Computed values

Crystal & Space group & Method & Result \\
\hline
Cs2NaYBi2 & Ibam & r2SCAN+rVV10 & cell volume per atom 43.0 Å^3/atom \\
HfCsO2F & P4/mmm, no. 123 & HSEsol & theoretical direct band gap 4.75 eV; theoretical SOC-corrected band gap 4.14 eV; density 7.99 g/cm3; decomposition energy (negative if stable) 255 meV per atom \\